formula	space group	system	method	remark	result
Ag₂GeS₄Si	Fmm2	-	PBEsol	-	polycrystalline shear wave velocity 1.895 km s⁻¹; elastic-constant Debye temperature T_D 231.5 K
Sr3Zn3BiAs2H3	R3	-	LDA+U	doubtful	electron effective mass 0.25 m₀
BaO₃Ta	Pm3̄m	-	HSE06	-	volume per atom 13.6 Å³ per atom
Ca₃GaO	Pm3̄m	(001)-plane biaxial strain: -1.6%	HSEsol	-	density of states within about 0.2 eV of the Fermi energy 0.502 states/eV per atom